| Formula | Space group | Case | Functional | Volume [Å³ per atom] |
|---|---|---|---|---|
| MgZnHg4Se4Te2 | Cm | at 4 GPa | r2SCAN | 27.6 |